| Formula | Space group | Case | Theory | Remark | Minimum distance from H to its nearest neighbors [Å] | Longest H–neighbour distance in the first coordination sphere [Å] |
|---|---|---|---|---|---|---|
| H2CdO2 | P-3m1 | -0.8% biaxial strain in the (0001) plane | PBE+D3(BJ) | doubtful | 0.983 | 0.983 |